Calculated properties

ordered Mg0.2Cd0.4Hg0.4Se [R3m, No. 160] by GGA-PBEsol → formation energy -0.55 eV per atom